HSE06 predicts that the manganese vanadium nitride Mn₄VN₅ (P6₃/mmc, No. 194) has a calculated band gap of 0.0 eV. r2SCAN predicts that the potassium titanium molybdenum nitride KTi₄Mo₂N₇ (P3̄m1, No. 164) has an energy of formation of -1.3 eV per atom. HSE06 gives zinc orthoborate (Zn₃(BO₃)₂) (P1̄, No. 2) a calculated least direct gap of 5.02 eV. r2SCAN gives NiBeZn (I4mm) an energy of formation of -0.2 eV per atom. r2SCAN gives TiWAs4 (C2/m) a net moment of 0.0 μB per atom. r2SCAN predicts that MoSi₂N₄ (P6₃/mmc, No. 194) has an energy of formation of -1.1 eV per atom. r²SCAN+rVV10 gives a (011̄2)-oriented surface of molybdenum dinitride (MoN₂) (R3̄m, No. 166) a work function of 3.6 eV. r2SCAN predicts that the titanium molybdenum nitride TiMo₃N₃ (Pm3̄m, No. 221) has a shear modulus of 167 GPa and a Young's modulus of 428 GPa. r²SCAN+rVV10, against HSE06's band edges predicts that Te-site Sb (Sb_Te) in cadmium telluride (CdTe) has a defect's acceptor level, above the valence-band top of 0.52 eV, a defect's deepest level, from the nearer band edge of 0.52 eV, a peak energy of the acceptor's emission of 0.87 eV and a defect's classical barrier to capture of 1.02 eV. r²SCAN+U gives the silver molybdenum oxide AgMo₂O₇ (P2₁, No. 4) a bulk modulus of 42 GPa. derived from a search for surface states (r²SCAN) predicts that the indium aluminum oxide InAlO₃ (R3c, No. 161) has a share of the crystal's semilocal gap that the face keeps of 77 %. HSE06 gives the calcium iron titanium oxide CaFe₃Ti₄O₁₂ (Im3̄, No. 204) a volume of 10 Å³ per atom.